Calculated properties

- SbO(PO₄) (C2/c), at 300 K: DFT (r2SCAN) cubic force at classical thermal amplitudes (% of harmonic) 13, 4ph percentage of the scattering rate of heat-carrying modes 25, coherence contribution to lattice thermal conductivity in percent 4
- lanthanum copper oxytelluride (P4/nmm): DFT (r2SCAN) average longitudinal optical (LO) phonon energy 35 meV